r²SCAN gives tricopper silicide (101) (space group I4/mmm) (Si termination above Cu and Cu) an electron work function of 4.89 eV.